| formula | system | functional | remark | result |
|---|---|---|---|---|
| Si(111) with hydrogen termination | reaction Si2H6(g) + H* → Si2H5* + H2(g) (exchange with a surface group; the molecule's Si atom gives one of its own H atoms to the leaving group, and takes the surface's) at a surface Si atom, cell area 1.15 nm² | RPBE//r2SCAN+rVV10 | not checked against measurements | energy change on reactant adsorption (adsorbed minus separated) 0.12 eV; final-state energy with the by-product desorbed, referenced to the isolated reactants 0.12 eV; ΔE$_{rxn}$ from separated reactants to products still adsorbed on the surface 0.13 eV; volatile by-product desorption energy 0.00 eV |
| α-cristobalite SiO2(101) with 2.4 OSiMe3 and 2.4 OH per nm² | etch step (*O)Si(CH3)3 + H2O(g) → (*O)Si(CH3)2(OH) + CH4(g) (H2O replacing CH3), 1.63 nm² cell | ωB97M-V//r2SCAN+rVV10 | not checked against measurements | energy of adsorption before the reaction step (negative if bound) -0.75 eV; energy change of reaction, separated reactants to products after desorption -1.55 eV; reaction energy to the adsorbed products, referenced to the separated reactants, excluding desorption -1.52 eV |
| otherwise hydrogen-terminated Si(001) 2x1 surface | reaction SiH3Cl(g) → SiH3* + Cl* (dissociative adsorption; SiH3 goes to the Ge atom and Cl to the Si atom) at neighbouring atoms of two dimers in one row (bare Si and bare Ge), 2.36 nm² supercell | RPBE//r2SCAN+rVV10 | not checked against measurements | energy of adsorption before reaction, with negative values for bound states 0.16 eV; E$_{rxn}$ (product vs. separated reactants) -1.80 eV |
| Ge(110) surface covered with adsorbed hydrogen | reaction Ge2H6(g) + H* → GeH3* + GeH4(g) (exchange with a surface group; the molecule's Ge atom gives one of its own H atoms to the leaving group, and takes the surface's) at a surface Ge atom, 1.36 nm² supercell | HSE06-D3(BJ)//r2SCAN+rVV10 | not checked against measurements | energy of adsorption before reaction, with negative values for bound states -0.37 eV; energy change on going from the separated reactants to the separated products -0.33 eV; reaction energy to the adsorbed product state, referenced to the separated reactants, before desorption -0.56 eV; energy of desorption of the gaseous product 0.22 eV |